Simulation summary

ωB97M-V/SMD//B3LYP-D4 with 12 explicit outer waters and a learned potential's vibrations run on aqueous conversion of [Ti(C2H4NO2)(OH)(H2O)3]²⁺ (octahedral, singlet, ligand bound by 1 O on N and 1 carbonyl O, protonated at amide N) to [Ti(C2H4NO2)(OH)(H2O)4]²⁺ (pentagonal bipyramidal, singlet, ligand bound by 1 O on N and 1 carbonyl O, protonated at amide N), balanced by liquid water; ligand, in any protonation state: acetohydroxamate (remark: not checked against measurements; unsure by about 10 kJ/mol) finished: change in standard Gibbs free energy at 25 °C = 26.0 kJ mol⁻¹
r2SCAN on PBEsol geometries run on Nb (Im-3m, No. 229), S solute substituting for Nb at the screw dislocation with Burgers vector 1/2⟨111⟩, Burgers vector 1/2⟨111⟩, line along ⟨111⟩, one defect per 8.5 Å of line (remark: this method missed its lab check in other metals) finished: segregation energy to the dislocation, sign chosen so that positive means attraction = 0.90 eV
rev-vdW-DF2 run on Lu_W in free-standing monolayer 2H-WS₂ (remark: not checked against measurements) finished: formation energy for charge state q = 0, with μ_Lu from hexagonal close-packed Lu and μ_W from body-centered cubic W = 0.67 eV
HISS run on interstitial F in amorphous Ga-Zn oxide (Ga:Zn = 1:2), mean over sites, Fermi level at the conduction band minimum, against ½F2 (remark: a learned potential made the glass; not checked against measurements) finished: charged-state formation energy (q = -1) = -4.21 eV
hybrid DFT (HSE06) run on α-Al2O3 (R-3c), C on O's site next to a vacancy of O, net spin 0 μB at charge +2 and 1 μB at charge +1, in a metastable form at charge +1 (remark: it has rearranged away from the named sites; a lower electronic state was found; such values missed their lab check) finished: ΔE_rel at q = +2, initial geometry q = +1 = 2.09 eV, HR factor, q = +2, starting at the q = +1 geometry = 35, energy of the effective phonon mode at charge +2, 1D configuration coordinate for the +2/+1 transition = 54 meV, ΔE_rel at q = +1, initial geometry q = +2 = 3.11 eV, HR factor, q = +1, starting at the q = +2 geometry = 58, energy of the effective phonon mode at charge +1, 1D configuration coordinate for the +2/+1 transition = 50 meV
r2SCAN+rVV10 run on α-cristobalite SiO2(101) with 4.9 single silanols per nm², band of the bend of OH bonded to Si (mixed with the Si-O stretch of OH bonded to Si; 2 modes per cell) at the reacting site before the step O-SiMe3* + GaMe3 → O-GaMe2* + SiMe4 (earlier: SiMe3(NMe2) binds at O-H and loses NMe2 as HNMe2), 1.6 nm² cell (remark: such values missed their lab check in r2SCAN+rVV10) finished: lowest harmonic normal-mode frequency within the band = 889 cm^-1, highest harmonic frequency in the band = 902 cm^-1, ν̃_harm (E ⊥ surface) = 902 cm^-1, band position (harmonic, electric vector parallel to the surface) = 897 cm^-1
harmonic transition-state theory on r2SCAN+rVV10//rev-vdW-DF2 run on reaction Ru(chd)(CO)3* → Ru(CO)3* + chd* on Al-terminated RuAl(100) precovered with 1.9 CH3CH(CH2)CH3 per nm², 1.61 nm² cell, chd: 1,3-cyclohexadiene (remark: the same calculation in rev-vdW-DF2 missed its lab check on clean surfaces' barriers; a lower path may have been missed; DFT didn't follow the whole path; may be too fast, as any rise to the separated fragments isn't counted) finished: log10 of the forward rate constant in s⁻¹ at 200 °C = 6.0, log10 of the forward rate constant in s⁻¹ at 300 °C = 7.3, log10 of the forward rate constant in s⁻¹ at 400 °C = 8.2
rev-vdW-DF2 run on the reaction Al(CH3)3* → Al(CH3)2* + CH3* on Al/Sc-terminated Al3Sc(111) precovered with 8.6 Cl per nm², 1.16 nm² cell (remark: this method puts whole depositions too far uphill; the layer rearranges into a higher form than its reference, and a lower one may exist) finished: ΔE_r (each adsorbed species calculated separately) = -0.48 eV
hybrid DFT (HSE06) run on O-vacancy defect with NH added, near the a-Al₂O₃/a-SiO₂ heterointerface, 1.2 Å into the amorphous Al2O3 from interface 1 (remark: one site in one model; the passivant doesn't stay bonded at the defect; this method missed its lab check) finished: a_iso (14N, atom with the most spin, q = +3) = 30.4 MHz
PBEsol (partly with r2SCAN force constants) + T-matrix and Boltzmann transport run on β-Si₃N₄, Se dopant on a N site (Se_N), 2c (on the threefold axis) N site, charge -1, no free-carrier scattering, 1e20 defects/cm³, averaged over directions (remark: the same calculation in r2SCAN missed its lab check on dopants that give free carriers; the defect's scattering is probably a little low; may not be converged in the phonon mesh; this method makes the pure crystal's conductivity far too high; a defect's relative effect may be much too large) finished: relative reduction in κ_ph (300 K) = 62 %
optB88-vdW//rev-vdW-DF2 run on reaction Rh(EtCp)(cod)* → Rh(cyclo[C(CHCH3)CHCHCHCH])(cod)* + H* on Rh(111) precovered with 10.2 H per nm², 1.57 nm² cell, cod: 1,5-cyclooctadiene (remark: the same calculation in rev-vdW-DF2 missed its lab check on clean surfaces' barriers) finished: forward barrier E_a,fwd, referenced to the adsorbed reactant = 0.56 eV, transition-state energy relative to that on the clean surface, both referenced to the gas phase = 0.21 eV
HSE06+D3(BJ)//r2SCAN+rVV10 run on W_6/m-HfO₂(-111) with 2.3 terminal OH/nm² and 2.3 bridging OH/nm², unreacted with the surface (remark: the same calculation in r2SCAN+rVV10 missed its lab check; rests on an intact structure that is metastable against reacting with the surface; a lower structure may have been missed; the flat form isn't level) finished: energy of the heaped or upright form relative to the flat-lying form = -2.73 eV
hybrid DFT (HSE06) run on monoclinic ZrO2 (P21/c), N on O's site next to Nb on Zr's site, charge +1, spin 1/2, on the O site with 3 Zr at a mean 2.09 Å, about C1 symmetry, nucleus: O with 3 Zr at 2.06 to 2.15 Å, 2.82 Å from the atom with the most spin (remark: this charge is never the stable one) finished: p-orbital spin population in the atom's PAW sphere = 0.018 electrons
PBEsol on HSE06 geometries run on 4H-SiC (P63mc), Tc on Si's site, 4H polytype, charge 0, spin 1/2, on the quasi-cubic site of Si, about C1 symmetry, nucleus: C with 3 Si at 1.87 to 1.88 Å and 1 Tc at 2.04 Å, 2.04 Å from the atom with the most spin finished: isotropic ¹³C hyperfine coupling constant = -10.4 MHz, anisotropic ¹³C HFC A_aniso (A∥ = A_iso + 2A_aniso) = 2.04 MHz, Voronoi spin population of the atom = 0.023 electrons
harmonic transition-state theory on r2SCAN+rVV10//rev-vdW-DF2 run on decomposition of CH₃CH₂I* to CH₃CHI* + H* over Ir(111) in the presence of coadsorbed cyclopentadienyl (Cp) at 1.9 nm⁻², 1.61 nm² cell (remark: the same calculation in rev-vdW-DF2 missed its lab check on clean surfaces' barriers; the layer has a lower arrangement that the search missed; any barrier to entering the layer is left out; further bonds break past the saddle) finished: log10 of the unblocked reaction probability per gas-surface encounter at 300 °C (no blocking by the layer) = -2.6
RPBE on r2SCAN geometries run on interstitially incorporated Sn in amorphous Ni₅₀Zr₅₀, relaxed from the largest voids, mean over sites (remark: not checked against measurements; a learned potential made the glass; some hops end in hardly any well) finished: saddle-point energy of the lowest-barrier hop relative to bulk Sn = 0.73 eV
binary-encounter-Bethe (BEB) theory on Hartree-Fock orbitals with an ωB97M-V threshold run on gaseous BCl(NH3), name: amminechloroboron (remark: this method missed its lab check) finished: maximum total electron-impact ionization cross section = 8.93 Å²
RPBE run on Ta at the coincidence interface of Cu(111) with Ta-terminated trigonal Ta2N(0001), one solute atom per 0.72 nm², matched at 13:9 surface cells, rotated by 13.9°, Ta2N strained by -1.2% and -1.2% (remark: the same calculation in r2SCAN missed its lab check; an idealized interface, with no sites tried inside the Ta2N; the conductor would break within itself first) finished: change in Griffith work of interfacial separation per solute atom (Rice-Wang, negative if embrittling), solute on the copper fracture surface = 0.53 eV
DFT (r2SCAN) run on wurtzite AlN, Pt dopant on an Al site (Pt_Al), net spin 1 μB at charge -2 and 0 μB at charge -3 finished: generalized coordinate change ΔQ, charge states -2/-3 = 5.18 amu^½ Å, max. atomic displacement, -2/-3 = 0.34 Å
HSE06 ΔSCF on r2SCAN+rVV10 geometries run on unpassivated germanium (100) in the p(2×2) tilted-dimer structure, C atom (bonded to H and 2 C; one of 4 alike) of intact adsorbed benzotriazole, coverage 0.78 per nm² (remark: its lab check passed, but had no case like this; less sure, as electrons probably drifted into a level that the hole pulls down) finished: binding energy E_b of the carbon 1s level with respect to the vacuum level of the surface without adsorbates (calibrated to one measured line) = 290.46 eV
DD-RSH-CAM run on zinc-blende GaP (F-43m, No. 216), Pd dopant on a Ga site (Pd_Ga) (remark: less sure for a partly filled d or f shell) finished: donor level (+/0) above E_v = 0.44 eV, donor level (+/0) below E_c = 1.87 eV, acceptor level (0/-) above E_v = 0.68 eV, acceptor level (0/-) below E_c = 1.63 eV, double acceptor level (-/2-) above E_v = 1.57 eV, double acceptor level (-/2-) below E_c = 0.74 eV
DFT (r2SCAN) run on glassy Ga₂O₃, Ga atom (bonded to 4 O; to 5 O without the defect; 2.21 Å from the defect) at an O vacancy holding one H (charge -1; as H on metal; the missing O was bonded to 3 Ga; nearest metals Ga at 1.9 Å, Ga at 2.0 Å, Ga at 2.2 Å, Ga at 3.0 Å and Ga at 3.2 Å) (remark: such values missed their lab check; a learned potential made the glass; metals trap two of the electrons) finished: NQCC C_Q for Ga-71 = 24.2 MHz, asymmetry η_Q of the quadrupole coupling tensor = 0.68
rev-vdW-DF2 run on Ni(cyclo[CCHCHCHCH])(CH₂CHCH₂) adsorbed on Al-terminated Ni₂Al₃(10-11) (remark: an adsorbate's ring lies on the surface, and has nearly left its metal) finished: shortest Ni-Al distance (adsorbate Ni, surface Al) = 2.31 Å, shortest C-Al distance (adsorbate C, surface Al) = 2.07 Å, max. Ni-C bond length (adsorbate) = 2.15 Å, length of the longest C-C bond within the adsorbed species = 1.44 Å
PBE0-D3(BJ)//ωB97X-D3(BJ) run on gas-phase ion-pair formation e⁻ + Y(NMe2)2(OH) → Y(NMe2)(OH)⁺ + NMe2⁻ + e⁻ (remark: not checked against measurements) finished: thermochemical threshold E_th(0 K) = 8.29 eV